Calculated properties

crystal	space group	case	method	remark	high-frequency dielectric constant	experiment
orthorhombic Bi2ZnB2O7 (bismuth zinc oxyborate)	Pba2	-	BLYP	-	4.50	-
orthorhombic BaTi4O9 (BT4)	Pmmn	-	PBE0	-	4.70	-
magnesite (MgCO3)	R-3c	-	DFT (r2SCAN)	-	2.63	-
tetragonal YVO4 (yttrium vanadate)	I41/amd	structure relaxed at the r²SCAN level	r2SCAN with independent particles and HSE06's gap	-	4.10	-
tetragonal Ba2GdNbO6 (barium gadolinium niobate)	I4/m	-	revPBE+D3	-	4.95	-
trigonal Nb2Co4O9	P-3c1	at the r2SCAN+D4 geometry	PBEsol+U	on the structure from r²SCAN+D4	6.24	-
rock-salt lithium chloride	-	-	revPBE	-	2.83	electronic permittivity 2.78
SrGa2S4	Fddd	-	DFT (PBEsol)	-	5.53	-
B1 potassium iodide	-	-	B3LYP	-	2.60	electronic permittivity 2.7 (cubic)
cubic scandium trifluoride	-	-	DFT (PBE)	-	2.23	-
Ca2Mg5Si8O22(OH)2	C2/m	-	HSE06+D3	-	2.59	-
inverse spinel cobalt gallate	Imma	-	PBE0	-	3.88	-